[rev-vdW-DF2] N₂H₄* → 2 NH₂* on CH₂CHCH₂-precovered Ir(211) (1.8 CH₂CHCH₂/nm²), periodic surface cell of 1.09 square nanometres (remark: this method missed its lab check on clean surfaces' barriers; any barrier to entering the layer is left out): apparent activation barrier, referenced to the gas-phase reactant = -1.35 eV